r²SCAN run on amorphous InGaZnO4 of low density (5.24 g/cm³), O atom (bonded to 2 Ga and 1 Zn; 3.78 Å from the defect) at interstitial H (charge -1; as a hydroxyl; nearest metals Ga at 2.5 Å, In at 2.6 Å, In at 2.9 Å, Ga at 2.9 Å and In at 3.0 Å) (remark: such values missed their lab check; a learned potential made the glass; metals trap two of the electrons, and in HSE06 such forms are almost never as stable as charge +1; includes a lasting rearrangement of the glass) finished: quadrupole coupling C_Q of ¹⁷O = 5.38 MHz, field-gradient asymmetry η = 0.57